First-principles data

CdCN₂ (cadmium carbodiimide) (space group R3̄m) by DFT (r2SCAN) → band gap's slope at 300 K (by thermal expansion) -0.12 meV/K, band gap's zero point shift (by thermal expansion) -24 meV, band gap's shift at 300 K (by thermal expansion) -45 meV
silver scandium tin sulfide (AgScSnS₄) (space group Imma), p-type transport by HSE06 + SOC → Seebeck coefficient at 900 K (doping 1e+18 per cm³) 514 μV/K, Seebeck coefficient at 900 K (doping 1e+19 per cm³) 526 μV/K, Seebeck coefficient at 900 K (doping 1e+20 per cm³) 334 μV/K, Seebeck coefficient at 900 K (doping 1e+21 per cm³) 155 μV/K